First-principles data

Within r²SCAN with spin–orbit coupling, Na4Ba3P4 (Immm, orthorhombic) is found to have a valence-band spin-splitting energy of 0.00 meV, a VB spin-splitting coefficient α of 0.00 eV Å, a spin-splitting energy ΔE (CB) of 0.00 meV and a spin-splitting parameter α of the conduction band of 0.00 eV Å. Within DFT (r2SCAN), Ca8Cr3N8 (C2/m) is found to have a mean Bader atomic volume of calcium of 13.3 Å^3, a mean Bader atomic volume of chromium of 19.4 Å^3 and a mean Bader atomic volume of nitrogen of 17.7 Å^3.